Computed values

compound	symmetry	case	functional	remark	result	lab value
LaC2	Fm-3m	-	rSCAN	-	calculated band-gap energy 0.00 eV	LaC2 (phase not stated): band gap 0 eV (a metal, no gap)
V2Os	P-3m1, #164	-	DFT-LDA	-	density of states within about 0.2 eV of the Fermi energy 0.649 states/eV per atom; ⟨vF⟩ 4.854 10⁵ m/s	-
Nb3FeCu	Fmmm, #69	biaxial ε∥ = -0.75%, (001) plane	PET-MAD-S 1.6 (machine-learned potential)	-	average volume per atom 15.8 Å3/atom	-
BaAl2Si2O8	P-3	-	r2SCAN meta-GGA	-	formation energy -3.32 eV atom⁻¹	BaAl2Si2O8 (phase not stated): formation enthalpy -4222.1 kJ/mol (298 K)
In3GaTe2Se2	R3m, #160	-	r2SCAN+D3(BJ)	-	average volume per atom 31.3 Å3/atom	-
Sc2FeVO6	R3, #146	-	DFT (PBEsol)	doubtful	average volume per atom 10.5 Å3/atom	-
Li2CuPS4	I-42m, #121	-	DSH	-	calculated lowest direct bandgap 3.444 eV; median optical excitation energy 7.770 eV	-
MgRuCuZn	Pmmm, #47	ε_biax = +3.6% in the (001) plane, all other strains zero	HSE06 hybrid DFT	-	density of states within about 0.2 eV of the Fermi energy 0.263 states/eV per atom; ⟨vF⟩ 7.086 10⁵ m/s	-
Nb3Pt3Ge2Si	P-62m, #189	-	mBEEF	-	calculated band-gap energy 0.00 eV	-
C2H6Zn	P21/c	on the lattice of C2H6Cd	HSE06+D3	-	electron effective mass 0.64 m₀	-
Nb2Ru5	R-3m, #166	-	HSE06 hybrid DFT	-	density of states within about 0.2 eV of the Fermi energy 0.981 states/eV per atom	-
Sc4Pd3	R-3m	-	DFT-LDA	doubtful: it includes the strain energy of another functional's geometry	formation energy -0.73 eV atom⁻¹	-
PdNi2InSb	P3m1	-	MACE-MPA-0 (machine-learned potential)	-	average volume per atom 16.8 Å3/atom	-
Mo3PtB4	Pmmm, #47	-	r2SCAN meta-GGA	-	average volume per atom 10.4 Å3/atom	-
Na2FeH4	Fmmm, #69	spin-parallel state	DFT (PBEsol)	-	density of states within about 0.4 eV of the Fermi energy 0.393 states/eV per atom; spin polarization near EF -69.56 %; maximum atom-resolved spin moment 0.844 Bohr magnetons	-
LaCuSb2O7Cl	P4/mmm, #123	-	WC	-	net magnetic moment μ 0.08 Bohr magnetons per atom	-
Ba2AlSbO6	Fm-3m, #225	-	MACE-MPA-0 (machine-learned potential)	-	formation energy -2.57 eV atom⁻¹	-
BiVCl6	R-3, #148	+2% [0001] uniaxial strain, lateral dimensions fixed	HSE06 hybrid DFT	-	calculated band-gap energy 2.57 eV	-
C31H19N3	Cc, #9	at p = 3 GPa	HSE06+D3(BJ)	-	calculated lowest direct bandgap 2.894 eV; hole effective mass (harmonic mean over directions) 2.194 m₀	-
Ta11Cr	Cmmm, #65	biaxial ε∥ = -0.8%, (100) plane	r2SCAN meta-GGA	-	density of states within about 0.4 eV of the Fermi energy 1.192 states/eV per atom; E(ε) − E(0) 1.698 meV per atom; average in-plane normal stress (+ tensile, − compressive) -2.101 GPa	-
Ca2IrO4	I4/mmm, #139	-	BLYP	-	density of states within about 0.2 eV of the Fermi energy 0.512 states/eV per atom	-
W4Ag	I4/m, #87	-	r2SCAN meta-GGA	-	B0 262 GPa	-
silver(III) oxide	Fdd2, #43	under +3.38% shear between [010] and [001]	M06-2X	-	calculated band-gap energy 4.93 eV	-
SrNiSn2Ge	I4mm, #107	-	SG4	-	calculated band-gap energy 0.00 eV	-